According to PBEsol, the (10-11) surface of BaSi2 (P6/mmm) (17.3 Å film) has a WF of 3.21 eV.